When tetragonal Ca2AgSn (P4/mmm, no. 123) is calculated with HISS, the density of states within about 0.2 eV of the Fermi level is 0.357 states/eV per atom.

We ran vdW-DF-C09 on rhombohedral ZnSiS3 (R-3, no. 148) and found that its energy of formation is -0.76 eV per atom.